Crystal  Space group  System  Theory  Remark  Result
Cu3Co  Cmmm, #65  under biaxial strain of +1.5% in the (001) plane  PBEsol  doubtful: the average over energy may be far from the value at the Fermi level itself, and can even change the other way  density of states within about 0.2 eV of the Fermi level 0.678 states/eV per atom; spin polarisation near the Fermi level -48.04 %
Ti4HfN5  Immm, #71  at 4 GPa  optB88-vdW  -  density of states within about 0.2 eV of the Fermi level 0.418 states/eV per atom